Calculated properties

## decomposition of chemisorbed or physisorbed CH3CCHC to surface-bound CH2CCHC and H on Co/Si-terminated CoSi2(110)
RPBE//rev-vdW-DF2 results
remark: not checked against measurements
ΔrE for separately adsorbed species: 0.37 eV

## [Ce(C2H5O7P2)(OH)(H2O)5]− in water, square antiprismatic, doublet, ligand bound by 2 phosphoryl O, protonated at alcohol O and phosphoryl O; ligand, in any protonation state: 1-hydroxyethane-1,1-diphosphonate
ωB97M-V/SMD//B3LYP-D4 with no outer waters results
intrinsic atomic orbital partial charge on cerium: 1.38 e
intrinsic atomic orbital charge on the 1-hydroxyethane-1,1-diphosphonate ligand: -2.22 e
IAO charge per coordinated H2O (avg.): 0.07 e
sum of IAO atomic charges over the OH ligand: -0.53 e
IAO partial charge of the most positively charged hydrogen atom: 0.425 e
atomic spin population of cerium: 1.01